According to r2SCAN, ordered Ta<sub>0.5</sub>Nb<sub>2.5</sub>Se<sub>4</sub> (No. 6) has a formation energy per atom of -1.00 eV per atom.
At the r2SCAN level, Lu2Cu3O7 (Pnnm) shows a V/N of 11.6 Å3/atom.
At the r2SCAN level, Be<sub>3</sub>GePN<sub>5</sub> (No. 5) shows a calculated bandgap energy of 3.88 eV.
At the r2SCAN+rVV10 level, AsTeSe<sub>2</sub> (No. 1) shows a formation energy per atom of -0.03 eV per atom.
According to r2SCAN, VMo<sub>2</sub>B<sub>4</sub> (No. 71) (remark: the magnetic order is undecided) has a maximum atomic magnetic moment μ<sub>max</sub> of 0.25 μ_B, a μ_0M_s of 0.00 T, a magnitude of the spin polarization at the Fermi level of 0.00 % and an E(lowest non-FM order) − E(FM) of -1 meV per magnetic atom.
According to r2SCAN, Zr3N2Cl2 (P63/mmc) has a V/N of 17.1 Å3/atom.
According to r2SCAN, the (010) surface plane of TaNb<sub>2</sub>Re<sub>3</sub> (No. 6) has a surface energy of 2.92 J/m2.
At the r2SCAN level, ScReRu<sub>2</sub>Si<sub>4</sub> (No. 2) shows a calculated minimum direct band gap of 0.78 eV and a calculated E<sub>g</sub>^SOC of 0.42 eV.
At the r2SCAN+rVV10 level, Ca3Cd2O5 (R-3m) shows a bulk modulus B<sub>0</sub> of 132 GPa.
According to r2SCAN, Cu<sub>2</sub>HgO<sub>4</sub> (No. 2) has a V/N of 13.2 Å3/atom.
According to r2SCAN+rVV10, (H<sub>3</sub>O)<sub>8</sub>HgSn<sub>3</sub>Cl<sub>24</sub>·32H<sub>2</sub>O (No. 2) has a formation energy per atom of -1.06 eV per atom.
According to r2SCAN, tricopper antimonide (No. 63) has a V/N of 14.9 Å3/atom.
According to r2SCAN, ThRh<sub>3</sub>Au<sub>2</sub> (No. 164) has a bulk modulus B<sub>0</sub> of 170 GPa.
According to r2SCAN, the (0001) surface plane of Ni<sub>2</sub>AlSi<sub>3</sub> (No. 164) (nonmagnetic calculation) has a surface energy of 1.40 J/m2.
At the r2SCAN level, the (0001) surface plane of Co<sub>18</sub>Ni<sub>14</sub>IrCu<sub>7</sub> (No. 160) (remark: on the IrCu3 side of (0001), C next to Ir, H to Cu and Ir) shows a r2SCAN dissociative adsorption energy of CH<sub>4</sub> (adjacent fragments) of 0.05 eV.
At the r2SCAN+rVV10 level, Na<sub>3</sub>Ba<sub>13</sub>Ir<sub>4</sub> (No. 229) shows a mass density of 4.71 g/cm3 and an energy of cohesion of 3.24 eV per atom.
At the HSE06 level, LiIn<sub>2</sub>AlSb<sub>2</sub>Te<sub>2</sub> (No. 113) shows a calculated minimum direct band gap of 1.27 eV and a calculated E<sub>g</sub>^SOC of 1.02 eV.
According to r2SCAN, SrSc<sub>3</sub>InO<sub>2</sub> (No. 129) has a mass density of 4.57 g/cm3, a formation energy with respect to competing phases of 99 meV/atom, an energy of cohesion of 5.10 eV per atom and an electronic DOS g(E<sub>F</sub>) of 0.53 per eV per atom.
According to r2SCAN, RuP<sub>3</sub>O<sub>9</sub> (No. 2) has a mass density of 3.08 g/cm3, a formation energy with respect to competing phases of -38 meV/atom and an energy of cohesion of 5.22 eV per atom.
According to HSEsol, Ag<sub>7</sub>CuAl<sub>7</sub>BTe<sub>16</sub> (No. 3) has a calculated bandgap energy of 0.44 eV.
At the HSE06 level, CaHgMo2O8 (I-4) shows a calculated bandgap energy of 3.29 eV.
According to r2SCAN, Ta<sub>3</sub>Sb<sub>5</sub>O<sub>16</sub> (No. 1) has a mass density of 7.23 g/cm3, a formation energy with respect to competing phases of 0 meV/atom and an energy of cohesion of 5.58 eV per atom.
According to r2SCAN, CaSi(BO<sub>3</sub>)<sub>2</sub> (No. 148) has a magnetic moment per atom of 0.00 Bohr magnetons per atom.
At the r2SCAN level, HfNbSi<sub>2</sub>SbS (No. 129) shows a V/N of 17.5 Å3/atom.